DFT results

According to DFT-r2SCAN, Ga2Mg3 (#127) has a spectral reflectance R(λ) at 450 nm of 73 %, a spectral reflectance R(λ) at 550 nm of 76 %, a spectral reflectance R(λ) at 633 nm of 82 % and a spectral reflectance R(λ) at 650 nm of 82 %.

According to r²SCAN+rVV10, C6H3Cl2OTl (P21/c) has a first-neighbor distance r(H–C) of 1.08 angstrom, a first-neighbor distance r(C–O) of 1.32 angstrom, a C–C nearest-neighbor distance of 1.38 angstrom, a first-neighbor distance r(C–Cl) of 1.74 angstrom and a first-neighbor distance r(Tl–O) of 2.53 angstrom.

At the DFT-r2SCAN level, Ca2Au3Zn4Ge (P-4m2) shows a worst-axis ρ_0λ of 48.7 ×10⁻¹⁶ Ω m².

According to DFT-r2SCAN, Ni7Pt5 (#21) has a cell volume per atom of 12.9 A^3/atom.

According to DFT-r2SCAN, AlInO6W (#163) has an indium 5s occupation number per atom of 0.5, a mean energy of the filled indium 5s states measured from the valence band edge of -5.09 eV, an indium 5p occupation number per atom of 0.7, a mean energy of the filled indium 5p states measured from the valence band edge of -3.58 eV, an aluminum 3p occupation number per atom of 0.6 and a mean energy of the filled aluminum 3p states measured from the valence band edge of -3.78 eV.

At the DFT-r2SCAN level, AlGeSr (#194) shows an electronic density of states at the Fermi level N(E_F) of 0.44 per eV per atom.

According to DFT-HSE06, As12Co4Sr (#204) has a calculated bandgap energy of 0.00 eV.

According to r²SCAN+rVV10, C13H10O3S4 (#2) has an average Bader charge of C of 0.14 e, an average Bader charge of H of 0.07 e, an average Bader charge of O of -1.20 e and an average Bader charge of S of 0.27 e.